Relaxed structures from a DFT study of interstitial H in amorphous In-W-Zn oxide (In:W:Zn = 3:1:2)

They can include metastable forms and reference structures, such as a clean host or a free molecule. Learned potentials proposed many of the starting structures, and made any amorphous part.

A periodic cell (HIn30O95W10Zn20, charge +1), relaxed in HSE06:
156
Lattice="12.5461 0 0 0 12.5461 0 0 0 12.5461" pbc="T T T"
O 11.351 1.436 0.099
O 6.686 3.603 0.243
O 4.357 0.643 0.375
O 12.368 4.362 0.363
O 9.58 8.594 0.539
O 7.533 10.925 0.549
O 1.635 1.985 0.659
W 5.421 2.044 0.764
Zn 6.487 5.444 0.838
O 11.38 10.608 0.834
In 1.857 8.721 1.028
O 1.591 10.979 0.989
O 7.22 8.307 1.177
O 4.968 10.467 1.176
O 4.768 6.229 1.31
O 9.519 0.057 1.383
O 9.507 2.813 1.367
O 1.006 6.727 1.395
O 4.399 3.275 1.559
In 5.057 8.309 1.713
W 10.524 1.37 1.977
O 12.153 0.177 2.17
Zn 9.452 4.486 2.246
O 7.857 5.707 2.207
In 8.976 7.484 2.175
In 6.281 11.806 2.206
W 1.256 2.441 2.318
In 3.18 11.089 2.323
O 6.088 1.389 2.366
O 0.097 8.989 2.365
W 12.326 10.894 2.446
O 12.057 2.713 2.609
O 1.982 4.016 2.615
Zn 4.109 4.9 2.581
O 3.186 8.924 2.68
O 10.528 6.199 2.753
Zn 12.278 7.167 2.951
O 2.041 1.247 3.363
O 4.545 11.95 3.44
O 5.722 7.702 3.63
O 1.343 11.076 3.568
O 10.109 1.365 3.712
O 11.22 10.887 3.812
O 8.884 8.63 3.873
O 7.165 11.03 3.898
O 9.049 4.14 4.149
O 5.659 4.218 4.077
O 3.343 5.875 4.074
Zn 5.712 2.189 4.327
Zn 6.587 9.247 4.34
Zn 1.637 4.979 4.358
In 7.345 5.356 4.363
O 0.039 6.07 4.544
In 3.728 7.899 4.57
O 7.393 1.484 4.929
In 10.546 5.598 4.881
O 4.303 1.261 5.448
In 9.128 2.458 5.41
O 1.556 3.247 5.385
Zn 4.643 5.207 5.437
O 1.901 8.421 5.395
O 4.787 9.572 5.43
In 4.644 11.665 5.448
In 2.147 1.138 5.505
O 8.716 6.502 5.506
In 1.363 10.323 5.522
In 7.906 12.111 5.506
O 10.901 7.859 5.611
O 0.059 0.871 5.747
W 9.256 8.612 5.654
In 11.153 11.918 5.751
O 9.427 10.399 5.867
Zn 12.281 2.735 5.964
O 10.752 3.853 6.132
Zn 0.708 7.132 6.143
O 7.406 8.641 6.11
O 2.707 11.691 6.32
O 9.588 0.539 6.379
O 1.903 5.546 6.478
O 4.514 6.91 6.492
O 4.02 3.854 6.668
O 7.016 4.786 6.698
O 12.266 10.487 6.701
O 6.265 11.708 6.745
W 2.296 3.981 7.218
In 5.595 8.738 7.198
Zn 4.435 1.712 7.367
O 6.22 2.32 7.537
Zn 7.947 6.526 7.5
O 2.438 2.001 7.57
O 8.751 2.726 7.644
O 9.416 8.068 7.692
O 0.433 3.56 7.796
H 1.329 9.086 7.924
O 0.549 7.432 8.031
W 7.09 3.669 8.203
In 10.394 3.873 8.264
Zn 11.222 7.475 8.303
O 4.696 10.253 8.319
In 4.41 6.107 8.413
O 6.299 7.257 8.477
O 10.168 11.342 8.644
In 2.906 11.413 8.589
O 7.485 0.187 8.749
O 4.551 0.254 8.72
In 9.488 0.771 8.667
O 1.607 9.662 8.669
W 6.173 11.546 8.733
O 1.013 12.28 8.696
O 8.577 5.163 8.803
O 7.214 10.055 8.774
O 2.66 4.605 8.893
In 12.152 10.777 8.871
In 0.743 1.716 9.044
O 11.117 2.005 8.98
O 5.597 4.55 8.972
O 11.17 5.611 9.083
In 9.209 9.544 9.223
Zn 0.473 4.862 9.321
O 11.232 8.935 9.757
O 3.52 7.19 9.912
In 1.583 7.927 9.86
O 7.397 3.065 9.976
Zn 6.702 7.33 10.328
O 0.6 3.257 10.508
In 9.673 5.926 10.573
O 5.866 11.664 10.599
O 2.233 1.148 10.697
O 0.848 6.157 10.651
O 8.603 7.736 10.729
Zn 4.204 0.624 10.779
O 3.182 11.129 10.769
O 9.136 0.708 10.914
Zn 5.829 4.005 10.885
O 12.216 11.345 10.972
O 9.869 4.005 11.297
O 6.445 9.089 11.346
O 9.204 10.347 11.267
O 4.506 2.665 11.395
O 5.928 5.939 11.432
Zn 7.518 12.263 11.43
Zn 11.534 3.004 11.587
In 2.442 3.098 11.567
Zn 4.591 10.172 11.735
In 1.511 11.981 11.661
In 8.421 2.617 11.838
O 0.84 8.527 11.77
In 3.92 6.432 11.877
In 11.34 8.988 11.893
In 10.568 12.136 11.967
O 11.304 6.681 12.102
O 2.369 5.086 12.289
W 7.939 9.348 12.338
O 6.925 1.229 12.42
W 0.419 5.908 12.426
O 3.703 8.425 12.508

A periodic cell (HIn30O95W10Zn20, charge -1), relaxed in r2SCAN:
156
Lattice="12.5461 0 0 0 12.5461 0 0 0 12.5461" pbc="T T T"
O 11.117 1.595 0.165
O 6.651 3.593 0.288
O 4.337 0.639 0.374
O 12.442 4.273 0.442
O 1.522 1.685 0.554
O 9.554 8.545 0.572
O 7.477 10.859 0.574
O 11.442 10.657 0.662
W 5.393 2.049 0.806
In 1.827 8.764 0.829
Zn 6.427 5.401 0.97
O 1.601 10.979 1.001
O 7.17 8.201 1.129
O 4.708 6.23 1.203
O 4.885 10.425 1.183
O 1.156 6.707 1.429
O 9.486 12.503 1.368
O 4.33 3.26 1.57
In 4.994 8.28 1.635
O 9.28 2.724 1.718
W 10.402 1.304 2.048
Zn 3.445 4.964 2.004
O 12.2 0.195 2.11
O 12.535 8.94 2.144
W 1.055 2.12 2.249
In 8.897 7.466 2.241
In 6.166 11.793 2.183
Zn 9.513 4.508 2.347
O 7.833 5.633 2.318
O 6.066 1.382 2.416
W 12.304 10.846 2.423
O 1.796 3.71 2.54
In 3.061 10.963 2.461
O 3.063 8.819 2.592
O 11.908 2.614 2.696
O 10.513 6.231 2.77
Zn 12.326 7.228 2.996
O 1.965 1.052 3.329
O 4.398 12.04 3.395
O 5.582 7.708 3.572
O 1.183 10.91 3.612
O 11.053 10.848 3.656
O 10.122 1.017 3.828
O 3.203 5.745 3.823
O 8.602 8.768 3.813
O 6.861 11.093 4.026
O 5.766 4.08 4.166
Zn 5.761 2.136 4.337
Zn 1.551 4.796 4.301
Zn 6.506 9.195 4.285
O 9.224 4.168 4.353
In 7.375 5.25 4.504
O 0.081 6.037 4.469
In 3.582 7.789 4.482
O 7.461 1.45 4.934
In 10.566 5.776 4.965
Zn 4.485 5.084 5.158
O 10.808 8.067 5.242
In 9.238 2.343 5.415
O 1.619 3.103 5.366
O 8.607 6.656 5.443
O 1.739 8.225 5.388
O 4.566 9.51 5.409
In 4.717 11.599 5.369
In 2.202 0.983 5.494
O 4.382 1.218 5.456
O 0.116 0.757 5.644
W 9.164 8.69 5.593
In 11.155 11.897 5.605
In 7.91 12.092 5.579
H 10.945 3.272 5.779
O 9.364 10.5 5.8
Zn 12.338 2.596 5.926
O 7.296 8.81 6.112
In 1.45 10.039 6.168
O 4.495 6.809 6.313
Zn 0.678 6.866 6.286
O 2.783 11.624 6.325
O 1.928 5.373 6.384
O 9.639 0.52 6.51
O 4.111 3.941 6.724
O 12.089 10.441 6.713
O 7.133 4.843 6.754
O 6.25 11.67 6.783
O 11.042 5.633 6.943
In 5.467 8.699 7.136
W 2.339 3.83 7.223
Zn 4.609 1.68 7.342
O 2.575 1.946 7.503
O 6.393 2.335 7.521
Zn 8.013 6.59 7.502
O 8.969 2.906 7.588
O 9.447 8.13 7.585
O 0.391 3.433 7.776
W 7.235 3.704 8.237
In 10.64 4.051 8.245
In 4.449 5.968 8.229
O 0.603 6.984 8.248
Zn 11.176 7.167 8.307
O 6.28 7.239 8.391
O 4.729 10.235 8.385
O 1.01 12.411 8.432
O 1.641 9.766 8.454
O 7.52 0.19 8.736
O 4.613 0.285 8.74
In 9.524 0.841 8.729
In 2.911 11.49 8.659
O 7.295 10.037 8.836
O 10.229 11.411 8.803
W 6.227 11.5 8.759
O 2.613 4.519 8.908
O 8.584 5.268 8.896
In 12.24 10.822 8.867
O 5.671 4.505 8.989
In 0.645 1.727 9.175
In 9.307 9.56 9.199
O 11.04 2.174 9.3
Zn 0.65 5.127 9.344
O 11.237 5.534 9.635
O 3.573 7.147 9.725
In 1.651 8.09 9.707
O 11.268 8.896 9.727
O 7.543 3.07 10.01
Zn 6.649 7.349 10.252
O 2.299 1.221 10.574
O 0.62 3.392 10.551
O 5.892 11.663 10.635
Zn 4.292 0.667 10.749
In 9.504 5.866 10.736
O 8.556 7.752 10.765
O 3.206 11.237 10.823
O 12.342 11.863 10.825
Zn 5.891 4.008 10.907
O 1.214 6.248 10.898
O 9.092 0.695 10.953
O 6.394 9.07 11.326
O 9.21 10.316 11.292
O 4.567 2.648 11.388
O 5.985 5.933 11.409
Zn 11.475 3.106 11.537
O 0.857 8.856 11.55
Zn 7.535 12.207 11.51
In 2.459 3.064 11.593
In 3.925 6.417 11.705
Zn 4.601 10.2 11.712
O 9.761 4.131 11.81
In 1.593 12.168 11.809
In 11.319 8.936 11.901
In 10.619 12.183 11.923
In 8.43 2.563 11.964
O 11.455 6.738 12.264
W 7.924 9.285 12.318
O 3.685 8.419 12.36
O 6.924 1.184 12.491
O 2.572 4.94 12.541
W 0.479 5.854 12.523

A periodic cell (HIn30O95W10Zn20, charge -1), relaxed in HSE06:
156
Lattice="12.5461 0 0 0 12.5461 0 0 0 12.5461" pbc="T T T"
O 11.172 1.598 0.155
O 6.656 3.597 0.279
O 4.338 0.666 0.368
O 12.449 4.325 0.405
O 1.547 1.703 0.57
O 9.545 8.578 0.579
O 7.478 10.861 0.619
O 11.443 10.678 0.668
W 5.399 2.055 0.794
In 1.842 8.777 0.856
Zn 6.414 5.386 0.988
O 1.62 10.987 0.98
O 7.17 8.209 1.136
O 4.714 6.248 1.208
O 4.895 10.443 1.202
O 9.505 12.537 1.349
O 1.14 6.732 1.394
O 9.314 2.745 1.647
O 4.357 3.272 1.56
In 5.001 8.294 1.644
W 10.421 1.329 2.019
Zn 3.449 4.979 1.998
O 12.208 0.215 2.103
In 8.883 7.47 2.227
O 12.534 8.972 2.15
In 6.173 11.788 2.221
W 1.067 2.122 2.255
Zn 9.498 4.505 2.349
O 7.832 5.64 2.33
O 6.059 1.367 2.392
W 12.315 10.871 2.429
In 3.078 10.977 2.441
O 1.808 3.705 2.533
O 3.073 8.841 2.601
O 11.928 2.632 2.668
O 10.498 6.25 2.764
Zn 12.31 7.222 2.946
O 1.96 1.069 3.347
O 4.417 11.985 3.435
O 5.569 7.741 3.574
O 1.199 10.951 3.554
O 11.091 10.887 3.679
O 10.108 1.091 3.775
O 3.207 5.766 3.826
O 8.65 8.748 3.823
O 6.917 11.071 4.013
O 5.786 4.084 4.184
O 9.24 4.149 4.345
Zn 1.551 4.804 4.289
Zn 6.506 9.2 4.321
Zn 5.755 2.13 4.351
O 0.076 6.056 4.447
In 7.407 5.216 4.514
In 3.597 7.809 4.486
O 7.455 1.427 4.938
In 10.57 5.768 4.938
Zn 4.499 5.109 5.155
O 10.816 8.046 5.328
In 9.226 2.317 5.406
O 1.592 3.096 5.362
O 8.617 6.642 5.427
O 1.784 8.269 5.405
O 4.6 9.505 5.44
In 4.691 11.588 5.416
In 2.185 0.971 5.509
O 4.355 1.194 5.46
W 9.164 8.66 5.59
In 7.908 12.069 5.574
O 0.114 0.726 5.683
In 11.174 11.848 5.665
H 10.905 3.206 5.825
O 9.365 10.457 5.814
Zn 12.333 2.571 5.965
O 7.315 8.762 6.134
Zn 0.706 6.893 6.234
O 4.486 6.808 6.348
In 1.475 10.008 6.307
O 1.919 5.371 6.357
O 2.772 11.612 6.357
O 9.635 0.482 6.472
O 4.086 3.888 6.654
O 7.143 4.838 6.75
O 12.111 10.423 6.777
O 6.256 11.663 6.782
O 10.987 5.526 6.9
W 2.35 3.837 7.179
In 5.483 8.696 7.155
Zn 4.579 1.66 7.346
O 2.543 1.951 7.51
O 6.353 2.353 7.52
Zn 7.992 6.586 7.513
O 8.916 2.866 7.587
O 9.446 8.101 7.626
O 0.418 3.455 7.778
W 7.203 3.704 8.228
In 10.578 4.003 8.233
O 0.543 7.014 8.189
Zn 11.128 7.083 8.19
In 4.422 6.005 8.272
O 6.261 7.25 8.42
O 4.75 10.237 8.388
O 1.66 9.754 8.516
O 1.036 12.384 8.493
O 7.518 0.189 8.724
O 4.618 0.273 8.749
In 9.523 0.815 8.707
In 2.931 11.476 8.711
O 2.638 4.549 8.842
O 7.32 10.055 8.833
O 10.23 11.405 8.795
W 6.243 11.495 8.764
O 8.557 5.246 8.893
In 12.238 10.831 8.927
O 5.647 4.518 8.955
In 0.682 1.732 9.141
O 11.064 2.127 9.183
In 9.329 9.55 9.218
Zn 0.607 5.067 9.274
O 11.204 5.511 9.572
In 1.579 8.043 9.703
O 3.516 7.154 9.752
O 11.285 8.984 9.816
O 7.502 3.077 9.993
Zn 6.673 7.353 10.277
O 0.62 3.356 10.534
O 2.308 1.242 10.589
O 5.92 11.66 10.622
Zn 4.297 0.701 10.743
In 9.513 5.868 10.704
O 1.141 6.185 10.83
O 8.574 7.738 10.775
O 3.217 11.26 10.847
O 9.121 0.717 10.949
Zn 5.873 4.02 10.889
O 12.361 11.847 10.864
O 6.415 9.081 11.347
O 9.14 10.35 11.287
O 4.55 2.676 11.398
O 5.948 5.937 11.392
Zn 11.489 3.118 11.544
Zn 7.564 12.213 11.509
In 2.447 3.088 11.597
O 0.857 8.721 11.603
O 9.759 4.113 11.727
In 3.927 6.452 11.722
Zn 4.603 10.217 11.738
In 1.609 12.202 11.814
In 8.412 2.578 11.926
In 11.334 8.953 11.947
In 10.643 12.213 11.929
O 11.42 6.741 12.251
W 7.921 9.318 12.34
O 3.701 8.437 12.392
O 6.911 1.206 12.451
O 2.566 4.981 12.507
W 0.459 5.899 12.48

A periodic cell (HIn30O95W10Zn20, charge -1), relaxed in r2SCAN:
156
Lattice="12.5461 0 0 0 12.5461 0 0 0 12.5461" pbc="T T T"
O 11.489 1.254 0.208
O 4.435 0.557 0.308
O 6.463 3.602 0.277
O 12.326 4.334 0.33
O 7.58 10.923 0.405
O 9.609 8.582 0.54
O 1.583 2.051 0.629
Zn 6.719 5.537 0.633
W 5.409 2.014 0.783
O 11.427 10.595 0.865
In 1.858 8.658 0.997
O 1.643 10.905 0.987
O 7.225 8.309 1.106
O 4.872 6.15 1.241
O 5.01 10.384 1.181
O 0.983 6.675 1.344
O 9.628 2.759 1.379
O 9.487 0.005 1.473
O 4.251 3.129 1.596
In 5.089 8.216 1.717
Zn 9.301 4.62 1.887
W 10.569 1.27 1.997
In 6.343 11.74 2.137
In 8.967 7.488 2.154
O 12.189 0.124 2.297
O 6.142 1.349 2.348
W 1.405 2.486 2.339
In 3.218 10.997 2.347
O 7.728 5.829 2.351
O 0.115 8.929 2.361
W 12.354 10.823 2.518
O 2.042 4.108 2.582
Zn 4.35 4.847 2.594
O 10.537 6.162 2.603
O 3.196 8.84 2.669
O 12.213 2.678 2.836
Zn 12.261 7.123 2.874
O 2.242 1.252 3.304
O 4.591 11.968 3.381
O 1.379 10.989 3.619
O 5.742 7.649 3.654
O 10.23 1.315 3.776
O 11.184 10.776 3.836
O 8.936 8.638 3.863
O 7.187 10.965 3.868
O 5.686 4.141 4.037
O 8.986 4.085 3.953
O 3.475 5.816 4.066
Zn 5.711 2.174 4.282
Zn 1.702 5.071 4.283
Zn 6.638 9.181 4.324
In 7.361 5.389 4.401
O 0.004 6.027 4.447
In 10.569 5.362 4.647
In 3.688 7.848 4.565
O 7.37 1.391 4.857
Zn 12.205 2.438 4.967
In 9.051 2.461 5.283
O 1.518 3.154 5.264
O 1.78 8.309 5.288
O 4.755 9.578 5.349
O 4.362 1.249 5.441
In 4.701 11.67 5.395
O 0.134 0.685 5.532
In 2.206 1.056 5.497
Zn 4.823 5.242 5.521
O 8.959 6.469 5.455
In 7.953 12.051 5.492
O 11.071 8.061 5.613
W 9.355 8.547 5.641
In 1.414 10.229 5.662
O 10.921 3.577 5.785
In 11.118 11.869 5.764
O 9.373 10.374 5.916
Zn 0.521 7.15 6.133
O 7.409 8.486 6.088
O 1.789 5.515 6.306
O 2.777 11.642 6.328
O 9.584 0.591 6.383
O 3.955 3.853 6.542
O 4.36 6.994 6.491
O 6.73 5.159 6.58
O 12.236 10.45 6.684
O 6.305 11.676 6.704
W 2.224 3.949 7.03
In 5.544 8.78 7.127
O 8.698 3.468 7.25
Zn 4.567 1.741 7.354
Zn 7.78 6.695 7.43
O 2.554 1.965 7.495
O 6.302 2.493 7.473
O 9.416 8.008 7.67
O 0.388 3.391 7.787
In 10.739 3.398 7.93
O 0.373 6.926 8.05
W 7.118 3.884 8.21
In 4.298 6.166 8.406
Zn 11.059 7.194 8.37
O 4.809 10.275 8.352
O 6.118 7.374 8.486
O 7.598 0.291 8.634
O 1.628 9.633 8.609
In 2.97 11.265 8.61
O 10.309 11.328 8.634
O 4.608 0.266 8.684
In 9.671 0.766 8.725
O 2.55 4.61 8.72
W 6.294 11.61 8.711
O 1.075 12.267 8.668
O 7.35 10.132 8.757
In 12.295 10.643 8.821
O 5.444 4.543 8.889
In 1.123 1.687 9.03
O 10.89 5.281 9.006
Zn 0.391 4.952 9.09
O 8.083 5.548 9.062
In 9.308 9.53 9.194
In 1.434 7.907 9.672
O 11.307 8.781 9.689
O 7.484 3.144 9.893
O 3.373 7.172 9.92
H 10.087 2.886 10.178
Zn 6.846 7.157 10.201
O 0.649 3.171 10.43
O 0.789 6.061 10.568
O 5.995 11.763 10.562
In 9.537 5.708 10.678
O 8.59 7.902 10.727
Zn 4.304 0.555 10.76
O 2.325 1.087 10.752
Zn 5.763 4.009 10.804
O 3.311 11.099 10.797
O 9.259 0.68 10.923
O 10.156 3.428 10.983
O 12.289 11.207 10.96
O 4.533 2.616 11.321
O 5.883 5.915 11.31
O 6.392 9.086 11.302
O 9.369 10.309 11.256
In 2.505 3.106 11.549
Zn 7.621 12.325 11.458
In 1.58 11.874 11.65
Zn 4.649 10.056 11.729
Zn 11.871 2.785 11.76
In 3.909 6.414 11.843
O 0.797 8.339 11.764
In 11.324 8.952 11.853
In 8.368 2.845 12.006
O 11.228 6.607 12
In 10.611 12.018 11.961
W 7.959 9.271 12.218
O 2.354 5.065 12.251
W 0.366 5.904 12.34
O 7.01 1.298 12.407
O 8.649 5.049 12.449
O 3.713 8.385 12.52

A periodic cell (HIn30O95W10Zn20, charge -1), relaxed in HSE06:
156
Lattice="12.5461 0 0 0 12.5461 0 0 0 12.5461" pbc="T T T"
O 11.48 1.259 0.215
O 4.467 0.571 0.287
O 6.459 3.611 0.299
O 12.327 4.341 0.307
O 7.578 10.908 0.409
O 1.609 2.048 0.644
Zn 6.708 5.547 0.647
O 9.587 8.561 0.558
W 5.421 2.019 0.779
O 11.44 10.576 0.833
In 1.835 8.652 0.987
O 1.655 10.896 0.976
O 7.213 8.296 1.093
O 4.859 6.153 1.243
O 5 10.37 1.189
O 0.963 6.67 1.322
O 9.627 2.763 1.376
O 9.484 0.019 1.479
O 4.276 3.104 1.626
In 5.066 8.212 1.712
Zn 9.307 4.628 1.898
W 10.565 1.273 1.981
In 6.318 11.72 2.147
In 8.939 7.491 2.179
O 12.168 0.097 2.274
O 6.154 1.316 2.321
W 1.423 2.485 2.343
O 0.104 8.927 2.342
O 7.725 5.824 2.378
In 3.208 10.958 2.354
W 12.345 10.815 2.498
O 2.046 4.1 2.593
Zn 4.361 4.855 2.612
O 10.515 6.17 2.618
O 3.168 8.824 2.658
O 12.236 2.658 2.815
Zn 12.243 7.116 2.862
O 2.236 1.258 3.318
O 4.568 11.936 3.383
O 5.706 7.694 3.635
O 1.359 10.972 3.595
O 10.246 1.339 3.754
O 11.188 10.763 3.812
O 8.908 8.63 3.882
O 7.176 10.977 3.87
O 9.01 4.077 3.971
O 5.702 4.153 4.054
O 3.47 5.828 4.078
Zn 5.723 2.174 4.284
Zn 1.7 5.068 4.297
Zn 6.64 9.184 4.342
In 7.395 5.349 4.428
O 12.542 6.038 4.452
In 3.691 7.857 4.566
In 10.577 5.359 4.658
O 7.386 1.405 4.865
Zn 12.203 2.417 4.967
In 9.073 2.449 5.286
O 1.509 3.143 5.278
O 1.808 8.336 5.32
O 4.361 1.238 5.435
O 4.755 9.579 5.362
In 4.698 11.665 5.394
O 0.141 0.658 5.513
In 2.206 1.057 5.507
Zn 4.818 5.251 5.527
O 8.976 6.468 5.452
In 7.948 12.059 5.482
O 11.053 8.082 5.614
In 1.408 10.252 5.634
W 9.349 8.546 5.65
O 10.924 3.568 5.795
In 11.124 11.849 5.756
O 9.366 10.366 5.899
Zn 0.546 7.162 6.137
O 7.406 8.474 6.104
O 1.764 5.495 6.322
O 2.778 11.638 6.307
O 9.596 0.567 6.352
O 3.935 3.855 6.527
O 4.358 6.998 6.505
O 6.746 5.169 6.582
O 12.256 10.459 6.685
O 6.306 11.688 6.691
W 2.221 3.94 7.035
In 5.537 8.781 7.127
Zn 4.572 1.732 7.341
O 8.694 3.475 7.255
Zn 7.768 6.719 7.44
O 2.554 1.972 7.494
O 6.294 2.524 7.489
O 9.418 8.031 7.674
O 0.389 3.381 7.802
In 10.737 3.386 7.935
O 0.367 6.945 8.057
W 7.124 3.897 8.207
O 4.827 10.291 8.336
In 4.305 6.181 8.414
Zn 11.055 7.207 8.389
O 6.105 7.397 8.498
O 7.606 0.293 8.592
In 2.983 11.259 8.61
O 10.328 11.323 8.627
O 1.107 12.277 8.627
O 4.616 0.262 8.674
In 9.677 0.748 8.723
O 2.552 4.6 8.706
O 1.628 9.648 8.675
W 6.309 11.623 8.698
O 7.367 10.161 8.76
In 12.314 10.667 8.828
O 5.458 4.571 8.878
In 1.145 1.679 9.037
O 10.879 5.273 9.006
Zn 0.384 4.965 9.067
O 8.082 5.565 9.065
In 9.316 9.547 9.206
In 1.431 7.904 9.681
O 11.298 8.801 9.708
O 7.484 3.175 9.886
O 3.356 7.15 9.924
H 10.041 2.851 10.188
Zn 6.839 7.159 10.21
O 0.659 3.14 10.437
O 6.029 11.797 10.531
O 0.784 6.056 10.561
Zn 4.321 0.564 10.748
In 9.525 5.694 10.67
O 8.584 7.908 10.741
O 2.343 1.082 10.754
Zn 5.761 4.018 10.794
O 3.333 11.103 10.792
O 9.293 0.629 10.898
O 12.327 11.296 10.931
O 10.13 3.405 10.977
O 4.523 2.646 11.346
O 5.862 5.921 11.317
O 6.4 9.098 11.308
O 9.38 10.287 11.278
Zn 7.642 12.335 11.477
In 2.497 3.099 11.557
In 1.614 11.871 11.649
Zn 11.854 2.783 11.747
Zn 4.638 10.037 11.738
In 3.897 6.409 11.85
O 0.768 8.324 11.766
In 11.286 8.902 11.864
In 8.356 2.887 12.031
O 11.224 6.588 11.983
In 10.644 12.008 11.95
O 2.341 5.067 12.234
W 7.955 9.265 12.226
W 0.363 5.9 12.323
O 7.023 1.336 12.38
O 8.645 5.055 12.442
O 3.69 8.372 12.523

A periodic cell (HIn30O95W10Zn20, charge -1), relaxed in r2SCAN:
156
Lattice="12.5461 0 0 0 12.5461 0 0 0 12.5461" pbc="T T T"
O 11.303 1.472 0.147
O 6.692 3.554 0.183
O 4.392 0.604 0.3
O 8.728 5.696 0.267
O 12.425 4.224 0.406
O 9.568 8.678 0.474
O 7.477 10.896 0.486
O 1.615 1.704 0.57
O 11.449 10.649 0.632
W 5.478 2.002 0.722
Zn 6.75 5.506 0.662
In 1.838 8.743 0.886
O 1.651 10.979 1.007
O 7.194 8.265 1.079
O 4.929 6.154 1.169
O 4.892 10.402 1.157
O 9.352 2.742 1.334
O 9.486 12.517 1.337
O 1.145 6.671 1.372
O 4.419 3.222 1.517
In 5.03 8.237 1.658
In 8.98 7.26 1.917
W 10.418 1.343 1.954
Zn 9.19 4.511 2.033
O 12.518 8.892 2.079
In 6.249 11.733 2.124
O 12.146 0.149 2.162
O 6.128 1.335 2.34
W 1.123 2.197 2.251
W 12.244 10.841 2.414
Zn 4.408 4.881 2.541
In 3.123 10.965 2.452
O 11.962 2.642 2.617
O 1.895 3.735 2.564
O 7.652 5.741 2.564
O 3.093 8.828 2.633
O 10.576 6.076 2.662
Zn 12.249 7.142 2.872
O 1.902 1.059 3.386
O 4.535 11.942 3.421
O 5.586 7.704 3.585
O 11.003 10.739 3.614
O 1.176 10.876 3.581
O 10.043 1.287 3.694
O 9.096 8.429 3.735
O 7.191 10.914 3.785
O 3.351 5.799 3.924
O 9.098 3.973 4.079
O 5.67 4.116 4.098
Zn 1.661 4.89 4.239
Zn 5.776 2.126 4.309
Zn 6.562 9.17 4.268
In 7.437 5.213 4.549
O 0.074 6.041 4.475
In 3.628 7.876 4.553
In 10.657 5.3 4.697
O 7.447 1.412 4.922
O 4.344 1.24 5.423
O 1.497 3.221 5.377
Zn 4.617 5.19 5.351
O 1.814 8.436 5.425
O 4.787 9.539 5.387
In 4.604 11.617 5.442
In 7.971 12.006 5.383
In 2.224 1.178 5.485
In 9.214 2.355 5.457
W 9.358 8.417 5.506
O 9.039 6.404 5.555
O 11.131 8.12 5.659
In 1.057 10.287 5.737
O 9.303 10.263 5.846
O 7.438 8.402 5.933
O 0.14 0.836 6.085
In 11.109 11.417 6.129
Zn 12.297 2.746 6.23
O 10.742 3.794 6.231
Zn 0.646 7.115 6.173
O 2.638 11.661 6.228
O 9.678 0.4 6.339
O 1.974 5.571 6.339
O 4.534 6.873 6.403
O 4.038 3.826 6.603
O 6.296 11.662 6.64
O 7.16 4.794 6.673
H 0.411 0.424 6.972
In 5.691 8.707 7.106
W 2.321 4.047 7.203
Zn 4.455 1.751 7.343
O 6.27 2.284 7.405
O 2.466 2.052 7.572
Zn 8.071 6.502 7.577
O 8.795 2.668 7.698
O 9.466 7.997 7.705
O 0.505 3.7 7.863
O 0.487 7.03 8.128
W 7.103 3.613 8.193
O 4.718 10.205 8.255
O 0.933 12.349 8.33
In 4.455 6.129 8.367
O 6.343 7.219 8.407
Zn 11.18 7.398 8.449
O 10.425 11.232 8.378
O 1.487 9.74 8.508
In 2.878 11.347 8.527
O 7.6 0.084 8.623
O 4.561 0.206 8.583
In 9.594 0.706 8.579
In 10.322 3.857 8.585
O 7.23 9.975 8.634
W 6.206 11.509 8.621
O 11.247 1.94 8.787
O 2.753 4.723 8.844
O 5.576 4.474 8.866
O 8.489 5.13 8.939
In 0.812 1.737 9.105
In 9.236 9.522 9.177
In 12.323 10.77 9.188
Zn 0.475 5.134 9.264
O 11.068 5.654 9.381
In 1.626 8.04 9.688
O 3.57 7.275 9.838
O 7.324 2.943 9.939
O 11.241 8.97 9.852
Zn 6.682 7.391 10.261
O 2.336 1.157 10.549
O 0.674 3.343 10.507
O 5.92 11.712 10.48
Zn 4.319 0.575 10.681
O 1.05 6.247 10.747
O 8.553 7.904 10.691
O 9.214 0.703 10.781
Zn 5.826 3.994 10.839
O 3.222 11.183 10.751
O 9.974 3.703 10.911
In 9.527 5.847 10.907
O 12.38 11.946 10.886
O 9.062 10.506 11.121
O 5.913 5.914 11.234
O 4.569 2.603 11.319
O 6.328 9.109 11.292
Zn 7.614 12.19 11.333
In 2.511 3.015 11.575
Zn 11.635 2.954 11.574
O 0.92 8.87 11.56
Zn 4.55 10.118 11.705
In 8.449 2.564 11.778
In 3.939 6.384 11.786
In 1.673 12.159 11.845
In 10.587 12.145 11.94
In 11.419 8.841 12.006
O 11.491 6.666 12.216
W 7.904 9.316 12.242
O 2.473 4.958 12.338
O 6.982 1.143 12.369
W 0.559 5.764 12.465
O 3.692 8.357 12.453
